Computed values

We ran r2SCAN+D3(BJ) on MgHg2Cl6 (space group #12) and found that its mean Hg–neighbor distance (6 nearest neighbors) is 2.679 angstrom.